First-principles data

AgCu8 (R-3), (10-11) surface, 7.6 Å film by MS-B86bl => mean density of states in a window of roughly ±0.2 eV centred on E_F 0.344 states/eV per atom
V2MoCr (Fm-3m) by LDA => mean density of states in a window of roughly ±0.2 eV centred on E_F 0.803 states/eV per atom, average Fermi velocity 5.362 10⁵ m/s
FeF2, (001) film, about 10 Å thick, with Cl for the outermost F by GGA-PBEsol => ionization energy 5.72 eV
Ag7Al3 (P1) by r²SCAN => a 3.991 angstrom, cell length b 4.075 angstrom, c-axis lattice parameter 10.41 angstrom
Ca3Mg2Ag (P4/mmm), (110)-oriented surface, 10.5 Å film by MGGAC => WF 2.96 eV
CoAuIn (P3m1), (11-20)-oriented surface, 4.4 Å film by HSE => net magnetic moment μ 0.63 μB per atom
sodium manganate(VII) (NaMnO4) (P2_1/c), neutral O-site vacancy (site 4 of 4), 24-atom cell, from the pure elements by r²SCAN => formation energy 1.26 eV
MgZn2WO6 (R3) by r²SCAN => theoretical largest spacing between adjacent energy levels near the Fermi level 3.027 eV, theoretical E_LUMO − E_HOMO 3.027 eV
TiCoPtAl (I-4m2), substitutional Ta on the Ti site, 1 in 8 by HSE12s (remark: doubtful: the average over energy may be far from the value at the Fermi level itself, and can even change the other way) => mean density of states in a window of roughly ±0.4 eV centred on E_F 0.191 states/eV per atom
Co2AuCuSn4 (P-3m1) by r²SCAN => E_f 0.02 eV atom⁻¹
B1 hafnium(III) nitride, substitutional Lu on the Hf site, 1 in 27 by GGA-PBEsol => mean density of states in a window of roughly ±0.4 eV centred on E_F 0.272 states/eV per atom
Al3As2Sb (P6_3mc), substitutional Te on the As site (site 1 of 2), 1 in 16 by HSE => theoretical largest spacing between adjacent energy levels near the Fermi level 1.066 eV, theoretical E_LUMO − E_HOMO 0.000 eV
AlB2As3 (I-4m2), (100)-oriented surface, 5.3 Å film by r²SCAN => WF 5.04 eV
Cd3In (P4/mmm), under +0.8% of biaxial strain in the (001) plane by HSE => mean density of states in a window of roughly ±0.4 eV centred on E_F 0.289 states/eV per atom
Ti3TaC (C2/m), neutral Ta vacancy, 30-atom cell by r²SCAN+SOC => mean density of states in a window of roughly ±0.4 eV centred on E_F 0.922 states/eV per atom
indium sesquitelluride (In2Te3) (R-3c), (10-11)-oriented surface, 6.1 Å film by HSE => theoretical E_g (direct) 1.527 eV; vs observed: bulk In2Te3 (F-43m): smallest direct gap 1.14 eV (298 K)
SrMg2Rh (Cmcm), (001)-oriented surface, 8.0 Å film by HSE => WF 3.32 eV
TaSn2SSe5 (P3m1), neutral S-on-Se antisite defect (site 2 of 5), 36-atom cell, from the pure elements by r²SCAN+rVV10 => formation energy -0.29 eV
Nb4TaIr11 (Ama2), far pair by GGA-PBEsol => mean density of states in a window of roughly ±0.4 eV centred on E_F 0.507 states/eV per atom, pair interaction energy E_int (negative values indicate attraction) 0.027 eV
Ca2ZrSnP2N2 (P2/m) by MACE-MPA-0 (machine-learned potential) => Hill shear modulus 56.34 GPa, Young's modulus (Voigt–Reuss–Hill average) 140.5 GPa, ω_max(Γ) of the simulation cell 425.5 cm-1, Voigt-Reuss-Hill Poisson ratio ν_VRH 0.247, longitudinal sound velocity v_l (polycrystalline) 6.199 km/s, shear sound speed (polycrystalline) 3.594 km/s
CsAsH2 (Cm), (010) surface, 14.8 Å film by WC => electron affinity (EA) 1.32 eV
KCr3S5 (C2/m), substitutional Cd on the Cr site (site 1 of 4), 1 in 12 by PBEsol+U (remark: not the ground state; doubtful: the moment doesn't fit the electron count, so bands are partly filled on this k-mesh) => net spin magnetisation per cell 32.52 Bohr magnetons, largest atomic spin magnetic moment 3.307 Bohr magnetons
Mn4GaC2As (P-6m2) by GGA-PBEsol => c13 147.5 GPa, c33 320.1 GPa, c44 111.9 GPa, largest atomic spin magnetic moment 1.643 Bohr magnetons, Voigt-Reuss-Hill Poisson ratio ν_VRH 0.287, longitudinal sound velocity v_l (polycrystalline) 6.605 km/s
LaPdAs (P6_3/mmc), substitutional Sb on the As site, 1 in 8 by GGA-PBEsol (remark: doubtful: the average over energy may be far from the value at the Fermi level itself, and can even change the other way) => mean density of states in a window of roughly ±0.4 eV centred on E_F 0.480 states/eV per atom
AgCu2BiF8 (I-4), neutral Cu vacancy (site 1 of 2), 24-atom cell by HSEsol (remark: doubtful) => theoretical largest spacing between adjacent energy levels near the Fermi level 2.342 eV
Zn2ZrTiSn2O10 (Cm) by SevenNet-0 (machine-learned potential) => E_f -2.13 eV atom⁻¹
YScPd4Sn2 (R-3m), In substituting for Sn, 1 in 8 by SCAN+rVV10 (remark: doubtful: it includes the strain energy of another functional's geometry) => substitution energy 0.10 eV
Ti2VFe (P4/mmm), (110)-oriented surface, 4.1 Å film by GGA-PBEsol => WF 4.17 eV
D019 Ti3Sn (P63/mmc), (10-10) surface, 10.1 Å film by GGA-PBEsol => mean density of states in a window of roughly ±0.2 eV centred on E_F 1.439 states/eV per atom
Co4Pt6Ni2Cu3Au (P1) by HSE (remark: doubtful: it includes the strain energy of another functional's geometry) => energy relative to the composition-weighted average of Co2Pt3NiCu2 and Co2Pt3NiAu2 in their C2/m forms -0.497 meV per atom
InGa2N2As (Imm2) by HSE => mean density of states in a window of roughly ±0.2 eV centred on E_F 0.076 states/eV per atom
MnCoPt2Ni2 (P2/m) by GGA-PBEsol => bulk modulus K 206 GPa